Task: estimate the SOGGA result for SnCo4Mn4Ti4Ge3 (P-43m).
Answer: ΔH_f -0.5 eV/atom

Q: What does DFT (PBEsol) give for the Ca-Mg-Y compound Ca5Mg4Y (P4/mmm)?
A: The ΔH_f is 0.0 eV/atom.

Task: estimate the DFT (PBEsol) result for hafnium molybdenum nitride (HfMoN2) (P-6m2).
Answer: ΔH_f -1.0 eV/atom

Q: What does r2SCAN-L give for titanium tantalum niobium selenide (Ti2TaNbSe8) (Cm) (remark: doubtful: it includes the strain energy of another functional's geometry)?
A: The ΔH_f is -0.8 eV/atom.

Task: estimate the r2SCAN meta-GGA result for the Pd-Au-In compound PdAu3In2 (C2/m) (remark: doubtful: it includes the strain energy of another functional's geometry).
Answer: ΔH_f -0.2 eV/atom

Task: estimate the r2SCAN meta-GGA result for Ag3CuNi4Co4Al4 (Immm) (remark: doubtful: it includes the strain energy of another functional's geometry).
Answer: ΔH_f -0.1 eV/atom

Task: estimate the N12 result for NiPdPt2Fe2Mn4 (I4mm) (remark: doubtful: it includes the strain energy of another functional's geometry).
Answer: ΔH_f 0.0 eV/atom

Task: estimate the SevenNet-l3i5 (machine-learned potential) result for Fe5Pt3PdNi (P4mm).
Answer: ΔH_f -0.2 eV/atom

Task: estimate the PET-OMAD-S (machine-learned potential) result for the Mg-Pd-Sn-Pb compound Mg4Pd6SnPb (C2/m).
Answer: ΔH_f -0.6 eV/atom

Task: estimate the DFT-LDA result for indium zirconium bromide (In2ZrBr6) (R-3) (remark: doubtful: it includes the strain energy of another functional's geometry).
Answer: ΔH_f -1.3 eV/atom

Q: What does r2SCAN meta-GGA give for ordered Hf0.25Zr0.75O2 (Pm)?
A: The ΔH_f is -3.7 eV/atom.

Task: estimate the PET-OMAD-S+D3(BJ) (machine-learned potential) result for CuAg2PS4 (I-4).
Answer: ΔH_f -0.3 eV/atom

Task: estimate the SevenNet-0 (machine-learned potential) result for calcium silver fluoride (Ca3Ag2F8) (P2/m).
Answer: ΔH_f -2.9 eV/atom

Q: What does r2SCAN meta-GGA give for Pb6HfO8 (Fm-3m)?
A: The ΔH_f is -1.6 eV/atom.

Q: What does DFT-LDA give for the Sc-Ag-In compound Sc5Ag4In (P4/mmm) (remark: doubtful: it includes the strain energy of another functional's geometry)?
A: The ΔH_f is -0.4 eV/atom.

Task: estimate the HSE06 hybrid DFT result for barium titanium sulfide (BaTiS4) (C2/c) (remark: doubtful: it includes the strain energy of another functional's geometry).
Answer: ΔH_f -1.5 eV/atom

Task: estimate the r2SCAN+SOC result for BaPdZn2 (Cmcm) (remark: doubtful: it includes the strain energy of another functional's geometry).
Answer: ΔH_f -0.5 eV/atom

Task: estimate the HSE06 hybrid DFT result for titanium indium bismuth nitride (Ti4InBiN2) (P-6m2) (remark: doubtful: it includes the strain energy of another functional's geometry).
Answer: ΔH_f -1.0 eV/atom

Task: estimate the MACE-MPA-0 (machine-learned potential) result for Ti8ZnSb2 (C2/m).
Answer: ΔH_f -0.2 eV/atom

Task: estimate the PET-OMat-S (machine-learned potential) result for Zn4TeSSe2 (Pm).
Answer: ΔH_f -0.6 eV/atom

Q: What does rev-vdW-DF2 give for a freestanding sheet of tin platinum sulfide (Sn2PtS6) (C2/m) (1-layer-thick film)?
A: The ΔH_f is -0.5 eV/atom.

Task: estimate the HSE06 hybrid DFT result for Ni4ZrHf2Ge2Si2 (Imm2).
Answer: ΔH_f -0.8 eV/atom

Q: What does SevenNet-l3i5+D3(BJ) (machine-learned potential) give for barium bismuth fluoride (BaBi2F12) (P-1)?
A: The ΔH_f is -2.4 eV/atom.

Q: What does r2SCAN+SOC give for the Ir-Rh-In compound IrRh2In4 (R-3m) (remark: doubtful: it includes the strain energy of another functional's geometry)?
A: The ΔH_f is -0.4 eV/atom.

Q: What does r2SCAN meta-GGA give for the Pt-Co-Cu-Al compound PtCo2CuAl4 (I4/mmm)?
A: The ΔH_f is -0.6 eV/atom.

Task: estimate the MS-PBEl result for manganese zirconium titanium selenide (Mn4ZrTiSe8) (P-1) (remark: doubtful: it includes the strain energy of another functional's geometry).
Answer: ΔH_f -0.9 eV/atom

Task: estimate the DFT-LDA result for the Rh-Co-Ni-Al compound RhCo2NiAl4 (R-3m) (remark: doubtful: it includes the strain energy of another functional's geometry).
Answer: ΔH_f -0.7 eV/atom

Task: estimate the r2SCAN meta-GGA result for CaPb4Te5 (I4/m).
Answer: ΔH_f -0.8 eV/atom

Q: What does vdW-DF3-opt2 give for a freestanding sheet of zirconium titanium selenide (Zr2TiSe6) (P-31m) (1-layer-thick film)?
A: The ΔH_f is -1.2 eV/atom.

Task: estimate the rev-vdW-DF2 result for As2OSeS (C2/m).
Answer: ΔH_f -0.5 eV/atom

Q: What does DFT (PBEsol) give for the Au-Cu compound Au6Cu5 (Immm)?
A: The ΔH_f is 0.0 eV/atom.

Q: What does r2SCAN+rVV10 give for zirconium vanadium telluride (Zr2VTe6) (C2/m) (remark: doubtful: it includes the strain energy of another functional's geometry)?
A: The ΔH_f is -0.8 eV/atom.